Simulation summary

A sheet of CrSe4Ta3Te4 was studied in MACE-MPA-0 (machine-learned potential) (remark: not the ground state), where its mixing energy relative to isostructural Ta3CrSe8 and Ta3CrTe8 sheets equals 24.23 meV atom⁻¹.